First-principles data

## B1 NaCl
BLYP results
low-frequency dielectric constant: 7.0
measured: static permittivity = 5.9 (rocksalt, at 1 kHz)

## ordered MoS1.5Se0.5 in #156
PBE+D3(BJ) results
low-frequency dielectric constant: 13.5

## Mo2S2TeSe in P3m1, 1 + 1 superlattice
PBE+D3(BJ) results
remark: doubtful
low-frequency dielectric constant: 16.1

## LiCuClBr in #6, (1,1) superlattice
PBEsol results
low-frequency dielectric constant: 5.9